Simulation summary

At the r2SCAN+rVV10 level, PtTeS (space group C2/m, #12) shows an unscreened free-carrier plasma energy ħω_p of 1.79 eV, a minimum unscreened plasma energy over polarizations of 1.62 eV, a lowest volume plasmon energy E$_p$ of 20.28 eV, a solar energy absorption of an opaque layer of 46 %, a T$_{lum}$ (film thickness 10 nm) of 19 % and a width of the energy range where the principal components of Re ε differ in sign of 0.00 eV.

At the r2SCAN+rVV10 level, TiTaTe$_4$ (space group C2/m, #12) shows an unscreened free-carrier plasma energy ħω_p of 3.49 eV, a minimum unscreened plasma energy over polarizations of 1.46 eV, a lowest volume plasmon energy E$_p$ of 18.00 eV, a solar energy absorption of an opaque layer of 56 %, a T$_{lum}$ (film thickness 10 nm) of 52 % and a width of the energy range where the principal components of Re ε differ in sign of 0.00 eV.

At the r2SCAN meta-GGA level, Sr2Pt6SiP (space group R-3m) shows an unscreened free-carrier plasma energy ħω_p of 3.66 eV, a minimum unscreened plasma energy over polarizations of 2.34 eV, a solar energy absorption of an opaque layer of 46 %, a T$_{lum}$ (film thickness 10 nm) of 28 %, a width of the energy range where the principal components of Re ε differ in sign of 0.00 eV and an interband ε$_2$ averaged over 800–2500 nm of 28.

At the r2SCAN meta-GGA level, SrCuGa$_3$ (space group I4mm, #107) shows an unscreened free-carrier plasma energy ħω_p of 6.20 eV, a minimum unscreened plasma energy over polarizations of 5.66 eV, a lowest volume plasmon energy E$_p$ of 12.87 eV, a LSPR quality factor −ε′/ε″ (λ = 633 nm) of 0.84, a solar energy absorption of an opaque layer of 35 % and a T$_{lum}$ (film thickness 10 nm) of 32 %.

At the r2SCAN meta-GGA level, Sc6Ir5Ag (space group Immm) shows an unscreened free-carrier plasma energy ħω_p of 3.80 eV, a minimum unscreened plasma energy over polarizations of 2.91 eV, a lowest volume plasmon energy E$_p$ of 12.60 eV, a LSPR quality factor −ε′/ε″ (λ = 633 nm) of 0.55, a solar energy absorption of an opaque layer of 39 % and a T$_{lum}$ (film thickness 10 nm) of 41 %.

At the r2SCAN meta-GGA level, ScCu$_2$Zn$_2$ (space group I4/mmm, #139) shows an unscreened free-carrier plasma energy ħω_p of 6.89 eV, a minimum unscreened plasma energy over polarizations of 6.14 eV, a lowest volume plasmon energy E$_p$ of 12.61 eV, a LSPR quality factor −ε′/ε″ (λ = 633 nm) of 1.3, a solar energy absorption of an opaque layer of 27 % and a T$_{lum}$ (film thickness 10 nm) of 43 %.

According to r2SCAN meta-GGA, ScZnSi (space group P63/mmc) has an unscreened free-carrier plasma energy ħω_p of 4.57 eV, a minimum unscreened plasma energy over polarizations of 4.07 eV, a lowest volume plasmon energy E$_p$ of 15.76 eV, a solar energy absorption of an opaque layer of 46 %, a T$_{lum}$ (film thickness 10 nm) of 23 % and a width of the energy range where the principal components of Re ε differ in sign of 0.00 eV.

At the r2SCAN meta-GGA level, Sc$_4$MgHf (space group P4/mmm, #123) shows an unscreened free-carrier plasma energy ħω_p of 2.22 eV, a minimum unscreened plasma energy over polarizations of 0.87 eV, a lowest volume plasmon energy E$_p$ of 13.38 eV, a LSPR quality factor −ε′/ε″ (λ = 633 nm) of 0.29, a solar energy absorption of an opaque layer of 41 % and a T$_{lum}$ (film thickness 10 nm) of 33 %.

At the r2SCAN meta-GGA level, TaNi$_6$Zn (space group P-6m2, #187) shows an unscreened free-carrier plasma energy ħω_p of 2.63 eV, a minimum unscreened plasma energy over polarizations of 2.33 eV, a lowest volume plasmon energy E$_p$ of 15.69 eV, a LSPR quality factor −ε′/ε″ (λ = 633 nm) of 0.09, a solar energy absorption of an opaque layer of 37 % and a T$_{lum}$ (film thickness 10 nm) of 16 %.

According to r2SCAN meta-GGA, YHf$_2$Rh$_2$ (space group I4/mmm, #139) has an unscreened free-carrier plasma energy ħω_p of 3.26 eV, a minimum unscreened plasma energy over polarizations of 3.18 eV, a lowest volume plasmon energy E$_p$ of 12.95 eV, a solar energy absorption of an opaque layer of 47 %, a T$_{lum}$ (film thickness 10 nm) of 29 % and a width of the energy range where the principal components of Re ε differ in sign of 0.00 eV.

According to r2SCAN meta-GGA, SrPt$_3$Sn$_2$ (space group P6/mmm, #191) has an unscreened free-carrier plasma energy ħω_p of 5.47 eV, a minimum unscreened plasma energy over polarizations of 3.90 eV, a lowest volume plasmon energy E$_p$ of 13.44 eV, a LSPR quality factor −ε′/ε″ (λ = 633 nm) of 0.55, a solar energy absorption of an opaque layer of 40 % and a T$_{lum}$ (film thickness 10 nm) of 40 %.

At the r2SCAN meta-GGA level, Ba4Pd3Ag (space group Pmm2) shows an unscreened free-carrier plasma energy ħω_p of 2.88 eV, a minimum unscreened plasma energy over polarizations of 2.63 eV, a lowest volume plasmon energy E$_p$ of 5.96 eV, a solar energy absorption of an opaque layer of 54 %, a T$_{lum}$ (film thickness 10 nm) of 38 % and a width of the energy range where the principal components of Re ε differ in sign of 0.00 eV.

At the r2SCAN meta-GGA level, LaPd$_8$Pt$_4$ (space group I4/mmm, #139) shows an unscreened free-carrier plasma energy ħω_p of 3.89 eV, a minimum unscreened plasma energy over polarizations of 3.32 eV, a lowest volume plasmon energy E$_p$ of 8.35 eV, a LSPR quality factor −ε′/ε″ (λ = 633 nm) of 0.39, a solar energy absorption of an opaque layer of 32 % and a T$_{lum}$ (film thickness 10 nm) of 24 %.

According to r2SCAN meta-GGA, Ba6Au5Sb (space group Immm) has an unscreened free-carrier plasma energy ħω_p of 2.77 eV, a minimum unscreened plasma energy over polarizations of 2.44 eV, a lowest volume plasmon energy E$_p$ of 8.94 eV, a LSPR quality factor −ε′/ε″ (λ = 633 nm) of 0.13, a solar energy absorption of an opaque layer of 53 % and a T$_{lum}$ (film thickness 10 nm) of 46 %.

At the r2SCAN+rVV10 level, Ba$_4$IrAuBr$_2$ (space group P2/m, #10) shows an unscreened free-carrier plasma energy ħω_p of 2.65 eV, a minimum unscreened plasma energy over polarizations of 1.38 eV, a solar energy absorption of an opaque layer of 72 %, a T$_{lum}$ (film thickness 10 nm) of 64 %, a width of the energy range where the principal components of Re ε differ in sign of 0.41 eV and an interband ε$_2$ averaged over 800–2500 nm of 3.9.

According to r2SCAN meta-GGA, AgZnIn$_2$ (space group R-3m, #166) has an unscreened free-carrier plasma energy ħω_p of 8.09 eV, a minimum unscreened plasma energy over polarizations of 6.56 eV, a lowest volume plasmon energy E$_p$ of 10.57 eV, a LSPR quality factor −ε′/ε″ (λ = 633 nm) of 1.2, a solar energy absorption of an opaque layer of 17 % and a T$_{lum}$ (film thickness 10 nm) of 16 %.